Calculated properties

compound, space group, method, remark, ΔEf [eV/atom]
MnFeSn, P63/mmc, PBEsol, -, 0.16
Mg2CdO3, Immm, PBEsol, doubtful: it includes the strain energy of another functional's geometry, -2.24